compound  system  theory  remark  Fermi level above E<sub>V</sub> at which the stable charge state changes between +1 and 0, for a hydrostatic volume change of -1.5% [eV]  Fermi level above E<sub>V</sub> at which the stable charge state changes between +1 and 0, for a hydrostatic volume change of +1.5% [eV]  ε(+1/0) − E<sub>VBM</sub> at +2% biaxial (001) strain [eV]  ε(+1/0) − E<sub>VBM</sub> for the lowest-energy orientation under [100] uniaxial stress at -1% strain [eV]  ε(+1/0) − E<sub>VBM</sub> for the lowest-energy orientation under [100] uniaxial stress at +1% strain [eV]
w-aluminum nitride  sulfur-nitrogen pair (S<sub>N</sub>–N<sub>i</sub>), in its lowest form at each charge  HSE06  the pair may not be bound; not checked against measurements  1.447  1.416  1.237  1.464  1.406